| Crystal | Space group | Case | Theory | Remark | Result |
|---|---|---|---|---|---|
| wurtzite AlP | P6₃mc | - | GFN1-xTB (tight binding) | - | volume 21.5 Å³/atom |
| NbW₂Mo₃ | C2/m | +1.6% (010) biaxial strain | r2SCAN meta-GGA | - | longest distance from W to its first shell of neighbours 2.802 Å; strain normal to the (010) plane -1.502 % |
| BaSnZr₂O₆ | Pmm2 | - | HSE06@PBE | - | calculated band gap 4.19 eV |
| GaAlN2 | P3m1 | +0.75% biaxial strain in the (11-20) plane | DFT (PBE) | - | hole mass (harmonic mean over directions) 0.624 m_e; energy relative to the unstrained cell 1.427 meV/atom; mean in-plane stress, positive in tension 2.849 GPa |
| LuAg2GaO4 | P1 | - | MACE-MPA-0 (machine-learned potential) | - | formation energy -1.89 eV/atom |
| B₃N₂P | Imm2 | ε_[100] = -1.6%, uniaxial | r2SCAN meta-GGA | - | mean electron effective mass 0.32 m_e |
| Hf3Sn3N8 | R-3m | - | PET-OMAD-S (machine-learned potential) | without LO-TO splitting | highest zone-center phonon frequency 731 cm-1 |
| vacancy-ordered double perovskite Cs₂TeCl₆ | - | +2% biaxial strain in (001), no Poisson relaxation | r2SCAN meta-GGA | - | lowest optical phonon at the zone centre (negative if imaginary) 38.80 cm⁻¹; mean electronic relative permittivity 3.009; long-wavelength refractive index (mean over directions) 1.735; birefringence (extraordinary less ordinary index) 0.000 |